Computed values

Within harmonic transition-state theory on optB88-vdW//rev-vdW-DF2, the reaction MoO2Cl2* → MoO2Cl* + Cl* on Mo(321) precovered with 5.4 Al per nm² (1.11 nm² cell) (remark: the same calculation in rev-vdW-DF2 missed its lab check on clean surfaces' barriers; may be too fast, as any rise to the separated fragments isn't counted) is found to have a base-10 logarithm of the reactive sticking coefficient at 300 °C of 0.0.
Within harmonic transition-state theory on r2SCAN+rVV10//rev-vdW-DF2, HCOOH* → HCO* + OH* on PF<sub>3</sub>-precovered Ru(0001) (2.9 PF<sub>3</sub>/nm²) (1.02 nm² cell) (remark: the same calculation in rev-vdW-DF2 missed its lab check on clean surfaces' barriers; any barrier to entering the layer is left out) is found to have a log10 of the probability of reaction per impinging gas molecule at 300 °C, provided the layer does not block it of 0.0.